Computed values

Task: estimate the RPBE//r2SCAN+rVV10 result for the reaction Cd* + 2 F* + Sn(acac)2(g) → Cd vacancy + CdF(acac)(g) + SnF(acac)(g) at a top Cd atom (originally bonded to 7 F) on (111) surface of CdF2 (cell area 1.50 nm²) (remark: r2SCAN+rVV10 missed its lab check on which materials etch).
Answer: overall reaction energy per atom removed 1.72 eV

Q: What does r²SCAN give for an O atom (bonded to 3 Ga; 3.29 Å from the defect) at an O vacancy with one H 3.6 Å away (charge -1; as H on metal; the missing O was bonded to 2 In and 1 Zn; the metals nearest to the vacant site are Zn at 1.4 Å, Ga at 1.5 Å, In at 2.4 Å, Zn at 2.9 Å and Zn at 3.5 Å) in amorphous InGaZnO4 generated with a cooling rate of 3 K/ps (remark: not checked against measurements; a learned potential made the glass; metals trap two of the electrons, and in HSE06 such forms are almost never as stable as charge +1; without the cell's charged background, about 0.2 eV higher per unit of positive charge; with the core hole its sign may differ)?
A: The initial-state O 1s binding-energy shift (relative to its element's mean in the defect-free film) is 0.52 eV and the initial-state O 1s binding-energy shift (relative to the same atom without the defect) is 0.18 eV.